Simulation summary

- Cr4SiSe8 (space group F-43m): r2SCAN 1D u_rms(Cr) at 298 K 0.089 Å, 1D u_rms(Si) at 298 K 0.083 Å, 1D u_rms(Se) at 298 K 0.089 Å
- HfTi2Ni3PdAs4 (space group Pm): r2SCAN 1D u_rms(Hf) at 298 K 0.066 Å, 1D u_rms(Ti) at 298 K 0.072 Å, 1D u_rms(Ni) at 298 K 0.078 Å, 1D u_rms(Pd) at 298 K 0.078 Å, 1D u_rms(As) at 298 K 0.071 Å
- Sr2CuGaO3S (space group P4/nmm): r2SCAN 1D u_rms(Sr) at 298 K 0.077 Å, 1D u_rms(Cu) at 298 K 0.126 Å, 1D u_rms(Ga) at 298 K 0.064 Å, 1D u_rms(O) at 298 K 0.087 Å, 1D u_rms(S) at 298 K 0.085 Å
- SrCaGa2N2 (space group P4mm): r2SCAN 1D u_rms(Sr) at 298 K 0.078 Å, 1D u_rms(Ca) at 298 K 0.091 Å, 1D u_rms(Ga) at 298 K 0.105 Å, 1D u_rms(N) at 298 K 0.090 Å
- A15 V3Co: r2SCAN 1D u_rms(V) at 298 K 0.060 Å, 1D u_rms(Co) at 298 K 0.061 Å
- SrGeTeO6 (space group P312): r2SCAN 1D u_rms(Sr) at 298 K 0.085 Å, 1D u_rms(Ge) at 298 K 0.067 Å, 1D u_rms(Te) at 298 K 0.063 Å, 1D u_rms(O) at 298 K 0.084 Å
- SrCuP (space group P6_3/mmc): r2SCAN 1D u_rms(Sr) at 298 K 0.086 Å, 1D u_rms(Cu) at 298 K 0.090 Å, 1D u_rms(P) at 298 K 0.082 Å
- Ca2CdAs2 (space group Cmc2_1): r2SCAN+rVV10 1D u_rms(Ca) at 298 K 0.113 Å, 1D u_rms(Cd) at 298 K 0.105 Å, 1D u_rms(As) at 298 K 0.102 Å
- EuZn2As2 (space group P-3m1): r2SCAN 1D u_rms(Eu) at 298 K 0.092 Å, 1D u_rms(Zn) at 298 K 0.105 Å, 1D u_rms(As) at 298 K 0.086 Å
- D0a MoNi3: r2SCAN 1D u_rms(Mo) at 298 K 0.057 Å, 1D u_rms(Ni) at 298 K 0.065 Å
- Ti5Al2C3 MAX phase: r2SCAN 1D u_rms(Ti) at 298 K 0.053 Å, 1D u_rms(Al) at 298 K 0.086 Å, 1D u_rms(C) at 298 K 0.060 Å
- strontium zinc oxysulfide (SrZnOS) (space group P6_3mc): r2SCAN 1D u_rms(Sr) at 298 K 0.097 Å, 1D u_rms(Zn) at 298 K 0.103 Å, 1D u_rms(O) at 298 K 0.097 Å, 1D u_rms(S) at 298 K 0.092 Å
- AgIn2AsS2 (space group I-4m2): r2SCAN+rVV10 1D u_rms(Ag) at 298 K 0.196 Å, 1D u_rms(In) at 298 K 0.119 Å, 1D u_rms(As) at 298 K 0.111 Å, 1D u_rms(S) at 298 K 0.129 Å
- BaMgSbF (space group P4/nmm): r2SCAN+rVV10 1D u_rms(Ba) at 298 K 0.104 Å, 1D u_rms(Mg) at 298 K 0.107 Å, 1D u_rms(Sb) at 298 K 0.098 Å, 1D u_rms(F) at 298 K 0.117 Å
- TiRuIrGa (space group F-43m): r2SCAN 1D u_rms(Ti) at 298 K 0.057 Å, 1D u_rms(Ru) at 298 K 0.053 Å, 1D u_rms(Ir) at 298 K 0.052 Å, 1D u_rms(Ga) at 298 K 0.062 Å
- Rb10SrSn12 (space group I-43m): r2SCAN 1D u_rms(Rb) at 298 K 0.190 Å, 1D u_rms(Sr) at 298 K 0.112 Å, 1D u_rms(Sn) at 298 K 0.148 Å